Crystal, System, Method, Remark, ΔE‡ relative to the separated reactants [eV]
amorphous SiO2 surface with an OH density of 4.1 nm⁻², "reaction O-H* + Ru(acac)3 → O-Ru(acac)2* + Hacac (Ru(acac)3 = tris(acetylacetonato)ruthenium) at a full inhibitor layer of acetic acid (bound by AcOH + OH* → C2H3O2* + H2O; 3.4 per nm²), 1.45 nm² cell", HSE06-D3(BJ)//r2SCAN+rVV10, not checked against measurements; an unconfirmed saddle; one patch of a glass that a learned potential made; the slab has a lower form, 1.34